(010) InZr5 surface [#65], film thickness 6.8 Å by HISS (remark: doubtful: it includes the strain energy of another functional's geometry) => γ_surf 1.96 J m⁻²
(101) HfMoN surface [#129], film thickness 8.8 Å by r2SCAN meta-GGA => γ_surf 3.37 J m⁻²
(110) IrPtSi surface [#216], film thickness 9.9 Å by r2SCAN+D3(BJ)-ATM (remark: doubtful: it includes the strain energy of another functional's geometry) => γ_surf 2.44 J m⁻²
(100) CaIr2ScTa surface [#119], film thickness 8.7 Å by DFT-LDA (remark: doubtful: it includes the strain energy of another functional's geometry) => γ_surf 1.71 J m⁻²
(110) GaOTi3 surface [#63], film thickness 11.8 Å by HSE06 hybrid DFT (remark: doubtful: it includes the strain energy of another functional's geometry) => γ_surf 2.10 J m⁻²
(101) Cr2La3N6 surface [#139], film thickness 11.2 Å by PET-OMat-S (machine-learned potential) => γ_surf 0.92 J m⁻²
(100) SbY2 surface [#129], film thickness 4.4 Å by r2SCAN+SOC (remark: doubtful: it includes the strain energy of another functional's geometry) => γ_surf 0.99 J m⁻²
(10-10) cesium magnesium bromide surface [#194], film thickness 6.5 Å by PBEsol+D3(BJ) => γ_surf 0.27 J m⁻²
(110) arsenopyrite-type AsFeSe surface, film thickness 11.8 Å by r2SCAN meta-GGA (remark: doubtful) => γ_surf 1.11 J m⁻²
(010) double perovskite O6SbScSr2 surface [#14], film thickness 11.4 Å by PET-OMAD-S (machine-learned potential) => γ_surf 1.33 J m⁻²
(010) La2RhSn4 surface [#38], film thickness 9.2 Å by optB88-vdW (remark: doubtful: it includes the strain energy of another functional's geometry) => γ_surf 0.97 J m⁻²
(010) Au2NiPdSn6 surface [#14], film thickness 12.8 Å by DFT (PBEsol) => γ_surf 0.73 J m⁻²
NaAuO2 [Cmcm], (100) surface, 5.4 Å film by HSE06 hybrid DFT => γ_surf 0.23 J m⁻²
(100) MgSiSr surface [#62], film thickness 7.7 Å by r2SCAN meta-GGA => γ_surf 1.06 J m⁻²
(010) indium niobate surface [#13], film thickness 5.8 Å by DFT (PBEsol) => γ_surf 0.77 J m⁻²
(10-10) Ag2LaMg surface [#194], film thickness 4.2 Å by PET-OMAD-S (machine-learned potential) => γ_surf 1.08 J m⁻²